DFT (LDA) run on rhombohedral AgCa₂LiCl₆ (space group R3), Agᵢ⁰, 30-atom supercell (remark: doubtful) finished: net spin magnetic moment per cell = 0.000 Bohr magnetons, largest atomic spin magnetic moment = 0.000 Bohr magnetons
DFT (r2SCAN) run on PdNi7 (space group R-3m), (11-20) surface, 5.0 Å film finished: work function Φ = 4.45 eV
WC run on wolframite-type WMgO₄ (space group P2/c), (001) surface plane, 9.9 Å thick layer finished: conduction band minimum below the vacuum level = 3.97 eV
DFT (PBEsol) run on monoclinic Sn₂CuPdLa (space group P2₁/m), (010) surface plane, 6.7 Å thick layer finished: γ_surf = 1.18 J m⁻²
HSEsol run on BaCaRh6Ge4 (space group P6/mmm) (remark: doubtful) finished: D(E) averaged from about 0.4 eV below to about 0.4 eV above E_F = 0.290 states/eV per atom
DFT (PBEsol) run on tetragonal InTi₃ (space group I4/mmm), (100) surface plane, 8.0 Å thick layer finished: work function Φ = 4.08 eV
PET-OMAD-S (machine-learned potential) run on Ag3Zn4Al4 (space group P-1) (remark: without LO-TO splitting) finished: ω_max(Γ) = 291 cm^-1
BEEF-vdW run on monoclinic Al₅Ru₂Co₂Pt (space group C2/m) finished: D(E) averaged from about 0.4 eV below to about 0.4 eV above E_F = 0.919 states/eV per atom
DD-r²SCANH run on trigonal Cd₂OsC₆N₆ (space group P3̄1m) finished: calculated largest spacing between adjacent energy levels near the Fermi level = 4.919 eV, calculated energy separation between the highest filled and lowest empty states = 4.919 eV
DFT (PBEsol) run on CaCd2 (space group P63/mmc), (10-10) surface, 5.1 Å film finished: calculated VBM–CBM gap = 0.00 eV
hybrid DFT (HSE06) run on rhombohedral Al₆GaAs₆Sb (space group R3m), Hᵢ⁰, 42-atom supercell finished: calculated largest spacing between adjacent energy levels near the Fermi level = 1.231 eV, calculated energy separation between the highest filled and lowest empty states = 0.000 eV
SevenNet-l3i5 (machine-learned potential) run on tetragonal RhMnSrGe₂ (space group I4̄m2), (100) surface plane, 8.2 Å thick layer finished: γ_surf = 0.84 J m⁻²
DFT (r2SCAN) run on monoclinic Au₄Ag₄Hf (space group Cm) finished: average volume per atom = 17.9 A^3/atom
DFT (r2SCAN) run on TaW4Mo4, (100) film, about 10 Å thick (on the ordered crystal's own axes), with Ti for the outermost Mo finished: D(E) averaged from about 0.2 eV below to about 0.2 eV above E_F = 0.950 states/eV per atom
HLE16 run on trigonal GaB₂P₂Sb (space group P3m1) (remark: doubtful) finished: ⟨ε_∞⟩ = 9.508, isotropically averaged refractive index n(λ → ∞) = 3.083
DFT (PBEsol) run on tetragonal Zn₂CdSTe₂ (space group I4̄m2) finished: directional harmonic mean hole mass ⟨1/m_h*⟩⁻¹ = 0.185 m_e, polycrystalline shear modulus in the Voigt-Reuss-Hill approximation = 20.64 GPa, aggregate Young's modulus Y (VRH) = 54.84 GPa, elastic constant C11 = 87.62 GPa, elastic constant C12 = 28.31 GPa
HSE12 run on monoclinic Rb₂Se₅ (space group C2/m) finished: calculated minimum direct energy gap = 2.113 eV
WC run on tetragonal Cu₄Ni₄Rh (space group I4/mmm) finished: D(E) averaged from about 0.2 eV below to about 0.2 eV above E_F = 1.306 states/eV per atom, spin polarization around the Fermi energy = -27.36 %, largest atomic spin magnetic moment = 0.206 Bohr magnetons
WC run on tetragonal Y₂La₉Ca (space group P4/mmm), V_La⁰ (site 4 of 4), 24-atom simulation cell, with respect to the elemental phases (remark: doubtful: it includes the strain energy of another functional's geometry) finished: formation energy E_f = 2.26 eV
hybrid DFT (HSE06) run on monoclinic Ni₂VGe (space group P2₁/m), (010) surface plane, 3.8 Å thick layer finished: work function Φ = 4.60 eV
optPBE-vdW run on monoclinic Y₆Te₃Se₂ (space group C2/m), P_Se, site fraction 1/6 finished: D(E) averaged from about 0.4 eV below to about 0.4 eV above E_F = 0.637 states/eV per atom
BEEF-vdW run on monoclinic PbY₂Te₄ (space group C2/m) (remark: doubtful: it includes the strain energy of another functional's geometry) finished: formation enthalpy = -1.10 eV atom⁻¹
rVV10 run on monoclinic W₂TaS₅Se (space group Cm) finished: formation enthalpy = -0.91 eV atom⁻¹
rev-vdW-DF2 run on trigonal ordered HfS₁.₅Se₀.₅ (space group P3̄m1) finished: average volume per atom = 23.0 A^3/atom
DFT (r2SCAN) run on tetragonal Mn₂SrGe₂ (space group I4/mmm) finished: D(E) averaged from about 0.4 eV below to about 0.4 eV above E_F = 0.374 states/eV per atom, spin polarization around the Fermi energy = 3.83 %, largest atomic spin magnetic moment = 4.027 Bohr magnetons
DFT (PBEsol) run on cubic Al₂AgCo (space group Fm3̄m), (110) surface plane, 4.2 Å thick layer finished: calculated VBM–CBM gap = 0.00 eV
hybrid DFT (HSE06) run on trigonal SrLi₂Se₂ (space group P3̄m1), (112̄0) surface plane, 8.6 Å thick layer finished: ⟨d_NN⟩ = 2.616 angstrom, slab thickness d between the centres of the outermost atoms = 6.380 angstrom, minimum atomic pair distance r_min = 2.486 angstrom
r²SCAN+SOC run on tetragonal CuSrGe (space group P4/nmm), Geᵢ⁰, 24-atom supercell finished: D(E) averaged from about 0.4 eV below to about 0.4 eV above E_F = 0.384 states/eV per atom
DFT (r2SCAN) run on hexagonal YMg₁₅ (space group P6̄m2), Cu_Mg (site 1 of 5), site fraction 1/45 finished: ΔE_sub = 0.48 eV
TM run on K2NaNbSe4, (100) film, about 12 Å thick (on the ordered crystal's own axes), with S for the outermost Se (remark: doubtful: the cell isn't fully relaxed) finished: ionisation energy = 5.53 eV
DFT (LDA) run on rhombohedral Al₃RhCa₂ (space group R3̄m), Rh_Al⁰, 24-atom simulation cell, with respect to the elemental phases (remark: doubtful: it includes the strain energy of another functional's geometry) finished: formation energy E_f = -0.42 eV
hybrid DFT (HSE06) run on triclinic Ge₈S₃SeTe₄ (space group P1), Al_Ge (site 2 of 8), site fraction 1/16 finished: calculated energy separation between the highest filled and lowest empty states = 0.000 eV